When an Al atom (bonded to 5 O at 1.76 to 2.00 Å; 5.4 Å into the amorphous Al2O3 from the interface) in a stack of Al2O3 on In0.5Ga0.5As(110) is calculated with PBEsol ΔSCF on HSE06 geometries (remark: atoms' shifts narrowly missed their lab check; one small model of the interface; the alloy is an ordered stand-in; the frozen core made Al's shifts 12% off in test molecules), the core-level Al 2p binding-energy shift (relative to the mean line inside the amorphous Al2O3) is -0.20 eV, the initial-state part of the Al 2p shift (relative to the mean line inside the amorphous Al2O3) is -0.22 eV and the final-state (screening) part of the Al 2p shift (relative to the mean line inside the amorphous Al2O3) is 0.02 eV.
We ran PBEsol ΔSCF on r²SCAN geometries on the aluminum-vacancy pair (Al_Ge–V_O) in rutile GeO₂ (charge -1, atom: Al with 5 O at 1.78 to 1.86 Å, part of the defect) (remark: such values missed their lab check, which had only other elements) and found that its core-level Al 2p binding-energy shift (relative to Al on Ge's site at charge -1) is 0.24 eV.
We ran PBEsol ΔSCF on HSE06 geometries on an Al atom (bonded to 4 O at 1.74 to 1.79 Å; 3.5 Å from the defect's centre; 3.7 Å into the amorphous Al2O3 from the interface) at an O vacancy (charge +2; 5.4 Å into the amorphous Al2O3 from the interface) in a stack of amorphous Al2O3 on β-Ga2O3(-201) (remark: atoms' shifts narrowly missed their lab check; one small model of the interface; the glass has partly ordered; includes a wider rearrangement of the stack; atoms move off their sites; the frozen core made Al's shifts 12% off in test molecules) and found that its core-level Al 2p binding-energy shift (relative to the mean line inside the amorphous Al2O3 without the defect) is 0.46 eV, its initial-state part of the Al 2p shift (relative to the mean line inside the amorphous Al2O3 without the defect) is 0.47 eV and its final-state (screening) part of the Al 2p shift (relative to the mean line inside the amorphous Al2O3 without the defect) is -0.01 eV.
When an Al atom (bonded to 5 O at 1.80 to 2.06 Å and 1 N at 2.06 Å; 2.1 Å into the amorphous Al2O3 from the electrode's outer plane) in a stack of amorphous Al₂O₃ sandwiched between TiN(001) electrodes is calculated with r²SCAN ΔSCF (remark: atoms' shifts narrowly missed their lab check; one small model of the interface; the stack has a lower, rebuilt form; the shift's zero is unsure by a few tenths of an eV; the frozen core made Al's shifts 12% off in test molecules), the core-level Al 2p binding-energy shift (relative to the mean line 3 to 5.5 Å from the metal in the amorphous Al2O3) is -0.99 eV.
When the aluminum-nitrogen pair (Al_In–N_O) in cubic In₂O₃ (charge +1, on the In site with 6 O at 2.13 to 2.23 Å, atom: Al with 1 N at 1.93 Å and 5 O at 1.94 to 2.01 Å, part of the defect) is calculated with PBEsol ΔSCF on r²SCAN geometries (remark: such values missed their lab check, which had only other elements), the core-level Al 2p binding-energy shift (relative to Al on In's site at charge 0) is 0.24 eV.
We ran PBEsol ΔSCF on HSE06 geometries on an Al atom (bonded to 4 O at 1.71 to 1.93 Å; 2.0 Å into the amorphous Al2O3 from the interface) in a stack of Al₂O₃-covered Si(001) (remark: atoms' shifts narrowly missed their lab check; one small model of the interface; the frozen core made Al's shifts 12% off in test molecules) and found that its core-level Al 2p binding-energy shift (relative to the mean line inside the amorphous Al2O3) is -0.47 eV, its initial-state part of the Al 2p shift (relative to the mean line inside the amorphous Al2O3) is -0.12 eV and its final-state (screening) part of the Al 2p shift (relative to the mean line inside the amorphous Al2O3) is -0.35 eV.
When interstitial C in wurtzite AlN in P63mc (charge +2, atom: Al with 4 N at 1.87 to 2.18 Å, 1 C at 1.92 Å and 3 Al at 2.63 to 2.64 Å, 1.9 Å from the defect) is calculated with r²SCAN ΔSCF (remark: such values missed their lab check, which had only other elements), the core-level Al 2p binding-energy shift (relative to the perfect crystal) is 1.09 eV, the initial-state part of the Al 2p shift (relative to the perfect crystal) is 1.14 eV and the final-state (screening) part of the Al 2p shift (relative to the perfect crystal) is -0.05 eV.
When an Al atom (bonded to 6 O at 1.88 to 2.05 Å; 3.9 Å into the amorphous Al2O3 from the electrode's outer plane) in a stack of amorphous Al2O3 between TaN(001) electrodes with 4.8 more O per nm² is calculated with r²SCAN ΔSCF (remark: atoms' shifts narrowly missed their lab check; one small model of the interface; the stack has a lower, rebuilt form; the shift's zero is unsure by a few tenths of an eV; the frozen core made Al's shifts 12% off in test molecules), the core-level Al 2p binding-energy shift (relative to the mean line 3 to 5.5 Å from the metal in the amorphous Al2O3) is 0.22 eV.
When the aluminum-fluorine pair (Al_Ga–Fᵢ) in monoclinic InGaZnO₄ in No. 10 (Ga and Zn ordered in rows, charge -1, atom: Al with 1 F at 1.82 Å and 5 O at 1.87 to 2.09 Å, part of the defect) is calculated with r²SCAN ΔSCF (remark: such values missed their lab check, which had only other elements), the core-level Al 2p binding-energy shift (relative to Al on Ga's site at charge 0) is -0.27 eV, the initial-state part of the Al 2p shift (relative to Al on Ga's site at charge 0) is -0.29 eV and the final-state (screening) part of the Al 2p shift (relative to Al on Ga's site at charge 0) is 0.02 eV.
We ran PBEsol ΔSCF on HSE06 geometries on an Al atom (bonded to 5 O at 1.74 to 2.09 Å; 5.4 Å into the amorphous Al2O3 from the interface) in a stack of amorphous InGaZn₄O₇ with an amorphous Al₂O₃ overlayer (remark: atoms' shifts narrowly missed their lab check; one small model of the interface; the frozen core made Al's shifts 12% off in test molecules) and found that its core-level Al 2p binding-energy shift (relative to the mean line inside the amorphous Al2O3) is -0.02 eV, its initial-state part of the Al 2p shift (relative to the mean line inside the amorphous Al2O3) is 0.05 eV and its final-state (screening) part of the Al 2p shift (relative to the mean line inside the amorphous Al2O3) is -0.07 eV.
When an Al atom (bonded to 5 O at 1.78 to 1.97 Å; 1.7 Å from the defect's centre; 3.0 Å into the amorphous Al2O3 from the interface) at an O vacancy (charge +2; 3.1 Å into the amorphous Al2O3 from the interface) in a stack of amorphous Al₂O₃ with an amorphous ZrO₂ overlayer is calculated with PBEsol ΔSCF on HSE06 geometries (remark: atoms' shifts narrowly missed their lab check; one small model of the interface; includes a wider rearrangement of the stack; atoms move off their sites; the defect has rebonded away from its first site; the frozen core made Al's shifts 12% off in test molecules), the core-level Al 2p binding-energy shift (relative to the mean line inside the amorphous Al2O3 without the defect) is 0.89 eV, the initial-state part of the Al 2p shift (relative to the mean line inside the amorphous Al2O3 without the defect) is 1.05 eV and the final-state (screening) part of the Al 2p shift (relative to the mean line inside the amorphous Al2O3 without the defect) is -0.16 eV.
When a vacancy of Al next to a vacancy of As in zinc-blende AlAs in F-43m (charge -2, atom: Al with 4 As at 2.40 to 2.50 Å, 3.9 Å from the defect) is calculated with r²SCAN ΔSCF (remark: such values missed their lab check, which had only other elements), the core-level Al 2p binding-energy shift (relative to the perfect crystal) is -0.84 eV, the initial-state part of the Al 2p shift (relative to the perfect crystal) is -0.82 eV and the final-state (screening) part of the Al 2p shift (relative to the perfect crystal) is -0.02 eV.
When an Al atom (bonded to 5 O at 1.80 to 1.91 Å; 5.3 Å into the amorphous Al2O3 from the interface) in a stack of amorphous Al2O3 on amorphous Si3N4 is calculated with PBEsol ΔSCF on HSE06 geometries (remark: atoms' shifts narrowly missed their lab check; one small model of the interface; the frozen core made Al's shifts 12% off in test molecules), the core-level Al 2p binding-energy shift (relative to the mean line inside the amorphous Al2O3) is -0.13 eV, the initial-state part of the Al 2p shift (relative to the mean line inside the amorphous Al2O3) is -0.10 eV and the final-state (screening) part of the Al 2p shift (relative to the mean line inside the amorphous Al2O3) is -0.03 eV.
We ran r²SCAN ΔSCF on interstitial O in alpha-Al2O3 in R-3c (charge -2, atom: Al with 7 O at 1.82 to 2.36 Å, 1.9 Å from the defect) (remark: such values missed their lab check, which had only other elements) and found that its core-level Al 2p binding-energy shift (relative to the perfect crystal) is -0.58 eV, its initial-state part of the Al 2p shift (relative to the perfect crystal) is -0.53 eV and its final-state (screening) part of the Al 2p shift (relative to the perfect crystal) is -0.05 eV.
We ran PBEsol ΔSCF on r²SCAN geometries on the aluminum-oxygen pair (Al_C–O_C) in diamond (C) (charge -1, atom: Al with 1 O at 1.67 Å and 4 C at 1.79 to 2.23 Å, part of the defect) (remark: such values missed their lab check, which had only other elements) and found that its core-level Al 2p binding-energy shift (relative to Al on C's site at charge -1) is 1.01 eV.
We ran LAK ΔSCF on r²SCAN geometries on an Al atom (bonded to 1 O at 1.83 Å and 8 Ti at 2.67 to 3.16 Å; bonded to the added O; 4.1 Å into the electrode from the electrode's outer plane) at interstitial O (4.1 Å into the electrode from the electrode's outer plane) in a stack of m-phase HfO₂(001) contacted on both sides by Ti₃AlC(001) (remark: atoms' shifts narrowly missed their lab check; one small model of the interface; the stack's own moments are left out; the frozen core made Al's shifts 12% off in test molecules) and found that its core-level Al 2p binding-energy shift (relative to the same atom without the defect) is 0.55 eV.
We ran PBEsol ΔSCF on HSE06 geometries on an Al atom (bonded to 2 O at 1.78 to 1.87 Å and 2 N at 1.79 to 1.85 Å; 1.7 Å from the defect's centre; 0.7 Å into the amorphous Al2O3 from the interface at the N face (000-1) of Al0.25Ga0.75N) at an O vacancy (charge 0; 1.1 Å into the amorphous Al2O3 from the interface at the N face (000-1) of Al0.25Ga0.75N) in a stack of Al₂O₃ on (0001) Al₀.₂₅Ga₀.₇₅N (remark: atoms' shifts narrowly missed their lab check; one small model of the interface; the glass has partly ordered; atoms move off their sites; the frozen core made Al's shifts 12% off in test molecules; includes this model's interface dipole) and found that its core-level Al 2p binding-energy shift (relative to the mean line inside the Al0.25Ga0.75N without the defect) is 0.12 eV, its initial-state part of the Al 2p shift (relative to the mean line inside the Al0.25Ga0.75N without the defect) is -0.16 eV and its final-state (screening) part of the Al 2p shift (relative to the mean line inside the Al0.25Ga0.75N without the defect) is 0.28 eV.
When an Al atom (bonded to 4 O at 1.74 to 1.81 Å; 3.0 Å from the defect's centre; 1.3 Å into the amorphous Al2O3 from the interface) at an O vacancy (charge +2; 2.0 Å into the amorphous Al2O3 from the interface) in a stack of amorphous Al2O3 on amorphous InGaZnO4 is calculated with PBEsol ΔSCF on HSE06 geometries (remark: atoms' shifts narrowly missed their lab check; one small model of the interface; includes a wider rearrangement of the stack; the frozen core made Al's shifts 12% off in test molecules; not converged with the cell's size), the core-level Al 2p binding-energy shift (relative to the same atom without the defect) is 0.58 eV and the initial-state part of the Al 2p shift (relative to the same atom without the defect) is 0.59 eV.
We ran HSE06 ΔSCF on an Al atom (bonded to 4 O at 1.74 to 1.88 Å; 2.7 Å from the defect's centre; 5.0 Å into the amorphous Al2O3 from the interface) at an O vacancy with added N (charge +1; 5.2 Å into the amorphous Al2O3 from the interface) in a stack of amorphous Al2O3 on amorphous In3GaZn2O8 (remark: atoms' shifts narrowly missed their lab check; one small model of the interface; includes a wider rearrangement of the stack; the frozen core made Al's shifts 12% off in test molecules) and found that its core-level Al 2p binding-energy shift (relative to the mean line inside the amorphous Al2O3 without the defect) is 0.31 eV.
When the aluminum-oxygen pair (Al_Ga–Oᵢ) in monoclinic Ga₂O₃ (charge -2, on the Ga site with 6 O at 1.94 to 2.08 Å, atom: Al with 6 O at 1.76 to 1.98 Å, part of the defect) is calculated with PBEsol ΔSCF on r²SCAN geometries (remark: such values missed their lab check, which had only other elements), the core-level Al 2p binding-energy shift (relative to Al on Ga's site at charge 0) is -1.05 eV.
When an Al atom (bonded to 4 O at 1.74 to 1.85 Å; 2.1 Å from the defect's centre; 4.1 Å into the amorphous Al2O3 from the interface at the Ga face (0001) of GaN) at an O vacancy (charge +2; 3.6 Å into the amorphous Al2O3 from the interface at the Ga face (0001) of GaN) in a stack of Al₂O₃ on (0001) GaN is calculated with PBEsol ΔSCF on HSE06 geometries (remark: atoms' shifts narrowly missed their lab check; one small model of the interface; the glass has partly ordered; includes a wider rearrangement of the stack; the frozen core made Al's shifts 12% off in test molecules), the core-level Al 2p binding-energy shift (relative to the same atom without the defect) is 1.17 eV, the initial-state part of the Al 2p shift (relative to the same atom without the defect) is 1.18 eV and the final-state (screening) part of the Al 2p shift (relative to the same atom without the defect) is -0.01 eV.
When the aluminum-aluminum pair (Al_Hf–Al_Hf) in monoclinic HfO₂ (charge -2, atom: Al with 5 O at 1.85 to 2.02 Å, part of the defect) is calculated with HSE06 ΔSCF on r²SCAN geometries (remark: such values missed their lab check, which had only other elements), the core-level Al 2p binding-energy shift (relative to Al on Hf's site at charge -1) is -0.25 eV.
We ran HSE06 ΔSCF on an Al atom (bonded to 4 O at 1.69 to 1.85 Å; 1.8 Å into the amorphous Al2O3 from the interface) in a stack of Al₂O₃ on the In-terminated InAs(001) surface (remark: atoms' shifts narrowly missed their lab check; one small model of the interface; the frozen core made Al's shifts 12% off in test molecules) and found that its core-level Al 2p binding-energy shift (relative to the mean line inside the amorphous Al2O3) is -0.17 eV.
When an Al atom (bonded to 4 O at 1.75 to 1.85 Å; 3.6 Å from the defect's centre; 1.5 Å into the amorphous Al2O3 from the interface) at interstitial H (charge +1; 4.0 Å into the amorphous Al2O3 from the interface) in a stack of amorphous Al2O3 on amorphous SiO2 is calculated with r²SCAN ΔSCF on HSE06 geometries (remark: atoms' shifts narrowly missed their lab check; one small model of the interface; the frozen core made Al's shifts 12% off in test molecules), the core-level Al 2p binding-energy shift (relative to the mean line inside the amorphous Al2O3 without the defect) is 1.14 eV.